Computed values

crystal	system	functional	remark	result
the reaction CH3OH* → CH2OH* + H* on Mo(111)	-	RPBE//rev-vdW-DF2	-	reaction barrier measured from the adsorbed reactant 0.92 eV; apparent activation energy relative to the gas-phase reactant 0.53 eV
AlN(0001), with NH2 on three in four of the top Al atoms and NH3 on the rest	reaction N-H* + Ru(dmbd)(CO)3 → N-Ru(CO)3(dmbd·H)* (Ru(dmbd)(CO)3 = tricarbonyl(2,3-dimethylbutadiene)ruthenium), 1.00 nm² cell, gas at 10 Pa	transition-state theory on rev-vdW-DF2//r2SCAN+rVV10	this method missed its lab check on sticking probabilities; the polar slab has an unscreened field; with estimated vibrations	log10 of the forward rate constant from the adsorbed state (s⁻¹) at 250 °C -10.1
amorphous phase of InGaZnO4 (3 K/ps quench)	Zn atom (bonded to 4 O; 3.81 Å from the defect) at an O vacancy holding one H (charge -1; as H on metal; the missing O was bonded to 1 Ga and 2 Zn; nearest metals Ga at 1.8 Å, Zn at 2.0 Å, Zn at 2.7 Å, Ga at 3.0 Å and Ga at 3.3 Å)	LAK on r2SCAN geometries	such values missed their lab check; a learned potential made the glass; metals trap two of the electrons, and in HSE06 such forms are almost never as stable as charge +1; includes a lasting rearrangement of the glass	C_Q (e²qQ/h) of ⁶⁷Zn 30.5 MHz
amorphous oxide with a metal composition of In:Ga:Zn = 1:3:2	In atom (bonded to 6 O; 3.24 Å from the defect) at interstitial H (charge +1; as a hydroxyl; nearest metals Ga at 2.4 Å, Ga at 2.5 Å, Ga at 2.5 Å, Ga at 2.7 Å and In at 3.2 Å)	DFT (r2SCAN)	such values missed their lab check, which had only other elements; a learned potential made the glass	¹¹⁵In NQCC (C_Q) -297 MHz; asymmetry parameter of the nuclear quadrupole interaction 0.60
amorphous oxide with a metal composition of In:Ga:Zn = 3:1:2	O atom (bonded to 1 In and 2 Zn; 3.45 Å from the defect) at an O vacancy (charge +2; the missing O was bonded to 1 In, 1 Ga and 2 Zn; nearest metals Ga at 1.9 Å, In at 2.4 Å, Zn at 2.4 Å, Zn at 2.9 Å and Zn at 3.0 Å)	HSE06 on r2SCAN geometries	such values missed their lab check; a learned potential made the glass; includes a lasting rearrangement of the glass	C_Q (e²qQ/h) of ¹⁷O 4.55 MHz
dissociation of adsorbed Ir(cyclo[CCHCHCHCH])(C2H4)2 into Ir(C2H4)2* and cyclo[CCHCHCHCH]* on Ir(211)	-	RPBE//rev-vdW-DF2	the barrier may be too low, as DFT didn't follow the whole path	reaction barrier measured from the adsorbed reactant 0.70 eV
adatom of O on free-standing monolayer ZrNCl (β)	-	r2SCAN+rVV10	the same atoms are lower as another defect; such values missed their lab check	E(0/-2) - E_VBM 2.23 eV; E_CBM - E(0/-2) -0.04 eV; charge-state transition energy E(0/-2) on the absolute vacuum scale -4.71 eV
α-cristobalite SiO2(101) terminated by 4.9 non-geminal single silanol groups per nm²	reaction O-WCl4* + SiH4 → O-WHCl3* + SiH3Cl (ligand swap with a co-reactant; following O-H* + WCl5 → O-WCl4* + HCl; the grafted W is bonded to one O and one OH of the surface), 1.63 nm² cell	r2SCAN+rVV10	not checked against measurements	activation energy from the adsorbed state 0.84 eV; E_TS − E(separated reactants) 0.54 eV; reverse barrier from the adsorbed products 0.65 eV; max(E_j − E_i) over all states i and later states j of the reaction path, including the desorbed state 0.84 eV
gas-phase dissociative electron attachment e⁻ + IrH(chd) → IrH⁻ + chd	chd: 1,3-cyclohexadiene	ωB97M-V//ωB97X-D3(BJ)	not checked against measurements	reaction threshold energy from thermochemistry at 0 K 1.73 eV
bare TiN(100) slab	MoF6 adsorbed on a full inhibitor layer of butanal (bound by butanal → C4H7O* + ½ H2; 5.6 per nm²), less one molecule per cell,, 1.78 nm² cell	transition-state theory on optB88-vdW//r2SCAN+rVV10	not checked against measurements; with estimated vibrations	E_a(molecular desorption, 400 °C) in the Arrhenius rate law 3.20 eV; log10(k_des/s⁻¹) for molecular desorption at 250 °C -13.0; log10(k_des/s⁻¹) for molecular desorption at 400 °C -6.1; log10(k_des/s⁻¹) for molecular desorption at 550 °C -1.8
bare Ru(0001) surface	reaction HfCp2Cl2 → C10H9Cl2Hf* + H* (by C-H scission; HfCp2Cl2 = dichlorobis(cyclopentadienyl)hafnium) at a full inhibitor layer of acetylacetone (enol) (bound by Hacac → C5H7O2* + ½ H2; 2.5 per nm²), 1.57 nm² cell	optB88-vdW//r2SCAN+rVV10	not checked against measurements; the inhibitors move aside, over an unknown barrier	E(adsorbed products) − E(separated reactants) 0.13 eV
bare W(110) surface	(cyclopentadienyl)tris(dimethylamido)hafnium adsorbed on a full inhibitor layer of N,N-dimethylaniline (bound by PhNMe2 → C8H10N* + ½ H2; 2.0 per nm²), less one molecule per cell,, 1.48 nm² cell	r2SCAN+rVV10	not checked against measurements	ΔE_ads for the molecularly adsorbed state (negative = stable) -2.15 eV